compound, symmetry, case, theory, remark, result
Ir6ReV, "P-6m2, hexagonal", (10-10) in-plane biaxial strain of +0.75%, PBE, -, density of states N(E) averaged over approximately EF ± 0.2 eV 0.690 states/eV per atom; E_strain 3.435 meV atom⁻¹; average in-plane stress (tensile positive) 5.128 GPa
ZrHfSr2O6, "I4/m, tetragonal", (110) in-plane biaxial strain of -1%, HSE06, -, calculated smallest direct gap 5.447 eV
AlZr5SiC3, "R3m, rhombohedral", -, PBEsol, -, density of states N(E) averaged over approximately EF ± 0.2 eV 0.326 states/eV per atom
B4N3As, "Imm2, orthorhombic", -, PBE+D3(BJ), -, calculated density 3.059 g/cm^3; average nearest-neighbor distance 1.533 angstrom; a-axis length 2.718 angstrom; b-axis length 13.25 angstrom; unit-cell parameter c 4.830 angstrom; mean bond length between the As site and its 3 nearest neighbours 1.776 angstrom
carbon, -, "ultrathin sheet, under an in-plane biaxial strain of -1%", HSE06, -, calculated bandgap 0.0 eV
ZnMg2O3, "P-3m1, trigonal", -, AM05+U, without LO-TO splitting, highest phonon wavenumber at q = 0 (without LO–TO splitting) 625 1/cm
ZrTiI8, P2, -, LDA, -, average volume per atom 36 A^3/atom
Au12Eu2As6P, "P-3, trigonal", -, PBE+U, -, heat of formation -0.2 eV atom⁻¹
Al2YLaO6, "R32, rhombohedral", -, PBEsol, -, average volume per atom 10 A^3/atom
Li4AsH, "I41/a, tetragonal", -, PBE, -, calculated density 1.898 g/cm^3; average nearest-neighbor distance 1.984 angstrom; a-axis length 5.373 angstrom; unit-cell parameter c 12.57 angstrom; mean bond length between the As site and its 8 nearest neighbours 2.568 angstrom
RuCrAs2, "Pmc21, orthorhombic", -, MACE-MPA-0 (machine-learned potential), -, polycrystalline shear modulus in the Voigt-Reuss-Hill approximation 56.75 GPa; isotropic Young's modulus in the Voigt–Reuss–Hill (VRH) scheme 145.2 GPa; Voigt-Reuss-Hill Poisson ratio ν_VRH 0.279; isotropic aggregate VP 4.731 km s⁻¹; polycrystalline transverse sound velocity 2.620 km s⁻¹; θD from the mean sound velocity 350.7 K
ScInN2, "R3m, rhombohedral", -, WC, -, softest optical mode frequency at q = 0 (negative if unstable) 103.7 1/cm